First-principles data

Calculations on TiRh2 (Cmmm) (spin-orbit: if heavy) with DFT (r2SCAN) yield an electrical resistivity due to phonon scattering at 300 K along the least resistive direction of 15.25 micro-ohm cm, a resistivity anisotropy ρ$_{max}$/ρ$_{min}$ of 2.17, a phonon-limited resistivity at 77 K from the Ziman formula (r2SCAN, including any spin-orbit correction) of 2.93 micro-ohm cm, a temperature coefficient of the phonon-limited resistivity at 300 K (r2SCAN, with any spin-orbit correction) of 0.365 % per K, a τ$_{Drude}$ (300 K, r2SCAN, SOC-corrected where applicable) of 10.3 fs and a plasma frequency ω$_{p}$ (r²SCAN, with any spin-orbit correction) of 4.88 eV.